Sn3N4 (P31c) was studied in r2SCAN, where its cell volume per atom equals 16.9 Å3/atom.

Within PBE, PbSn4Se5 (I4/mmm, no. 139) is found to have a cell volume per atom of 28.6 Å3/atom.

Within PBEsol, rocksalt HfN (-1.6% biaxial strain parallel to (001)) is found to have a calculated bandgap of 0.00 eV. Experiment gives unstrained HfN (Fm-3m) a band gap of 0 eV (a metal, no gap).

VNbO4 (P-421m) (-1.6% biaxial strain in the (110) plane) was studied in CHGNet 0.3.0 (machine-learned potential), where its strain energy per atom equals 7.151 meV atom⁻¹ and its direction-averaged in-plane stress σip (positive for tension) equals -6.734 GPa.